Computed values

| Formula | Symmetry | Theory | Remark | Enthalpy of mixing ΔH_mix from the R3 end members GaLuO₃ and GaInO₃ [meV/atom] |
|---|---|---|---|---|
| Ga4LuIn3O12 | R3 | DFT (r2SCAN) | doubtful: it includes the strain energy of another functional's geometry | 1.669 |